Simulation summary

- corundum (Al2O3), Ni_Al center, charge -2, spin 1/2, about C1 symmetry, nucleus: O with 3 Al at 1.78 to 1.86 Å and 1 Ni at 1.98 Å, 1.98 Å from the atom with the most spin: HSE06 hybrid DFT p-projected spin magnetization within the atom's PAW sphere 0.006 electrons
- B1 MgO, nearest-neighbor B_Mg–Ga_Mg pair, charge +1, spin 1/2, about Cs symmetry, nucleus: O with 1 B at 1.53 Å and 5 Mg at 2.09 to 2.39 Å, 1.53 Å from the atom with the most spin: HSE06 hybrid DFT (remark: this charge is never the stable one) p-projected spin magnetization within the atom's PAW sphere 0.021 electrons
- monoclinic ZrO2 [P21/c], N on O's site next to Ti on Zr's site, charge 0, spin 1/2, on the O site with 3 Zr at a mean 2.09 Å, about C1 symmetry, nucleus: O with 3 Zr at 2.14 to 2.23 Å and 1 Ti at 2.35 Å, 2.91 Å from the atom with the most spin: HSE06 hybrid DFT (remark: this charge is never the stable one) p-projected spin magnetization within the atom's PAW sphere 0.014 electrons
- 2H-AlN, nearest-neighbor B_Al–S_N pair, charge 0, spin 1/2, about Cs symmetry, nucleus: N with 1 B at 1.60 Å and 3 Al at 1.90 to 1.93 Å, 1.6 Å from the atom with the most spin, mean of 2 alike: HSE06 hybrid DFT (remark: this charge is never the stable one) p-projected spin magnetization within the atom's PAW sphere 0.009 electrons
- o-HfO2 [Pca21], nearest-neighbor Zr_Hf–O_i pair, charge -1, spin 1/2, about C1 symmetry, nucleus: O with 1 O at 2.00 Å and 4 Hf at 2.07 to 2.88 Å, part of the defect and with the most spin: HSE06 hybrid DFT (remark: this charge is never the stable one; the electron may be partly the host's own) p-projected spin magnetization within the atom's PAW sphere 0.477 electrons